DFT results

Calculations on Sr$_2$ZnWO$_6$ [I4/m] with r²SCAN yield a hole mass (in the ab plane) of 0.90 m_e and a hole mass (along c) of 1.7 m_e.
With r²SCAN, we obtain for Li$_4$GaOsO$_6$ [C2] a hole mass (along b) of 2.8 m_e, a hole mass (at 11° from [10−1]) of 6.5 m_e and a hole mass (at 11° from [101]) of 9.7 m_e.